Computed values

Within GGA-PBEsol, Si substituting for Zn (6-fold site) in Zn2TiO4 (space group P4322) (1 in 8) is found to have a substitution energy of -1.2 eV.